At the DFT-r2SCAN level, MnPtGe in P6̄m2, no. 187 (remark: without LO-TO splitting) shows a top zone-centre optical mode of 235 cm⁻¹.
At the PET-OMat-S (machine-learned potential) level, Sc₃HfCu₂ in P4/mmm, no. 123 (remark: without LO-TO splitting) shows a top zone-centre optical mode of 209 cm⁻¹.
According to MACE-MPA-0 (machine-learned potential), Ag₃SiTe₄ in I4̄2m, no. 121 (remark: without LO-TO splitting) has a top zone-centre optical mode of 301 cm⁻¹.
At the PET-MAD-S 1.6 (machine-learned potential) level, Al₅NAs₄ in Cm, no. 8 (remark: without LO-TO splitting) shows a top zone-centre optical mode of 638 cm⁻¹.
At the DFT-PBEsol level, ZrVSb in I4/mmm, no. 139 (remark: without LO-TO splitting) shows a top zone-centre optical mode of 293 cm⁻¹.
According to DFT-r2SCAN, Fe₂CoPtB₂ in Fmm2, no. 42 (remark: doubtful; without LO-TO splitting) has a top zone-centre optical mode of 511 cm⁻¹.
According to PET-OMat-S (machine-learned potential), Hf₂Zr₃C₂N₃ in I4/mmm, no. 139 (remark: without LO-TO splitting) has a top zone-centre optical mode of 558 cm⁻¹.
At the MACE-MPA-0 (machine-learned potential) level, FeCo4Pt5 in Pmmm (remark: without LO-TO splitting) shows a top zone-centre optical mode of 211 cm⁻¹.
According to PET-OMAD-S+D3(BJ) (machine-learned potential), CsPb₂Cl₅ in Immm, no. 71 (remark: without LO-TO splitting) has a top zone-centre optical mode of 237 cm⁻¹.
According to PET-MAD-S 1.6 (machine-learned potential), Pb₂SnSeTe₂ in P3m1, no. 156 (remark: without LO-TO splitting) has a top zone-centre optical mode of 125 cm⁻¹.
At the DFT-r2SCAN level, SrRuAlO₆ in P312, no. 149 (remark: without LO-TO splitting) shows a top zone-centre optical mode of 746 cm⁻¹.
At the DFT-PBEsol level, Cu₂HfS₃ in C2/m, no. 12 (remark: without LO-TO splitting) shows a top zone-centre optical mode of 360 cm⁻¹.
According to DFT-PBEsol, K₂MgH₃F in Immm, no. 71 (remark: without LO-TO splitting) has a top zone-centre optical mode of 1223 cm⁻¹.
At the DFT-PBEsol level, ordered Sn₀.₅Ge₀.₂₅Si₀.₂₅ in P2₁/m, no. 11 (remark: without LO-TO splitting) shows a top zone-centre optical mode of 368 cm⁻¹.
At the r2SCAN+rVV10 level, CdSn₂S₃ in Imm2, no. 44 (remark: without LO-TO splitting) shows a top zone-centre optical mode of 271 cm⁻¹.
At the DFT-PBEsol level, V₃CoNi₂ in P4/mmm, no. 123 (remark: without LO-TO splitting) shows a top zone-centre optical mode of 306 cm⁻¹.
At the MACE-MPA-0 (machine-learned potential) level, Pt₂PdB in Cmcm, no. 63 (remark: without LO-TO splitting) shows a top zone-centre optical mode of 462 cm⁻¹.
At the DFT-PBEsol level, SrOs2O6 in P-31m (remark: without LO-TO splitting) shows a top zone-centre optical mode of 654 cm⁻¹.
At the PET-OMAD-S (machine-learned potential) level, VPdS₂ in P6̄m2, no. 187 (remark: without LO-TO splitting) shows a top zone-centre optical mode of 508 cm⁻¹.
At the EAM (force field) level, Ta₈Mo in I4/mmm, no. 139 (remark: without LO-TO splitting) shows a top zone-centre optical mode of 181 cm⁻¹.
According to MACE-MPA-0 (machine-learned potential), Sr₅N₂Se₂ in C2/m, no. 12 (remark: without LO-TO splitting) has a top zone-centre optical mode of 318 cm⁻¹.
At the PET-MAD-S 1.6 (machine-learned potential) level, K₂Li₂HfSe₄ in C2/m, no. 12 (remark: without LO-TO splitting) shows a top zone-centre optical mode of 423 cm⁻¹.
At the PET-MAD-S 1.6 (machine-learned potential) level, K₂Na₂HgAs₂ in R3̄m, no. 166 (remark: without LO-TO splitting) shows a top zone-centre optical mode of 239 cm⁻¹.
According to MACE-MPA-0 (machine-learned potential), Sc₂BiO₂ in I4/mmm, no. 139 (remark: without LO-TO splitting) has a top zone-centre optical mode of 571 cm⁻¹.